Simulation summary

- tetragonal PtMn₂Mo [P4/mmm, #123]: PET-OMat-S (machine-learned potential) (remark: without LO-TO splitting) ω_max(Γ) 234 1/cm
- tetragonal PbAg₂SrS₄ [I4̄2m, #121], +1.5% uniaxial strain along [100]: WC (remark: without LO-TO splitting) ω_max(Γ) 316 1/cm